Computed values

crystal	symmetry	case	functional	volumetric change [%]
ordered Ba₀.₅Ca₀.₅TiO₃	No. 123	under 8 GPa pressure	DFT (r2SCAN)	-3.880
SnPbSTe	No. 160	under 0.5 GPa pressure	DFT-PBE	-1.456
Co2NiSi6	P-3m1	at 4 GPa	DFT (r2SCAN)	-1.975
ordered SrHf₀.₅Zr₀.₅O₃	No. 123	under 10 GPa pressure	DFT-PBEsol	-5.108